When NiFe intermetallic (space group #221) is calculated with optB86b-vdW, the enthalpy of formation is 0.1 eV/atom.
We ran GGA-PBEsol on silver gold antimonide (AgAu2Sb) (space group #47) and found that its enthalpy of formation is 0.1 eV/atom.
We ran GGA-PBEsol on strontium sulfide (SrS3) (space group #113) and found that its enthalpy of formation is -1.1 eV/atom.
We ran rev-vdW-DF2 on RbVOI4 (space group #12) (remark: doubtful) and found that its enthalpy of formation is -1.3 eV/atom.
We ran RPA@r2SCAN on palladium telluride (Pd2Te) (space group #194) and found that its enthalpy of formation is -0.2 eV/atom.
We ran GGA-PBEsol on LaSeH (space group #187) and found that its enthalpy of formation is -1.6 eV/atom.
We ran SevenNet-l3i5 (machine-learned potential) on HfV5Cr2 intermetallic (space group #139) and found that its enthalpy of formation is 0.1 eV/atom.
We ran optB88-vdW on BiSb5Se6Te3 (space group P3m1) (remark: doubtful: it includes the strain energy of another functional's geometry) and found that its enthalpy of formation is -0.2 eV/atom.
We ran PET-OMat-S (machine-learned potential) on Zr3VS2Se6 (space group P3m1) (remark: doubtful: it includes the strain energy of another functional's geometry) and found that its enthalpy of formation is -1.2 eV/atom.
When Sr2CaMgCu4As4 (space group #12) is calculated with GGA-PBEsol, the enthalpy of formation is -0.7 eV/atom.
When BClBrI (space group #11) is calculated with r²SCAN (remark: doubtful: it includes the strain energy of another functional's geometry), the enthalpy of formation is -0.7 eV/atom.
We ran r²SCAN on Cu3AsS3Se (space group #39) and found that its enthalpy of formation is -0.3 eV/atom.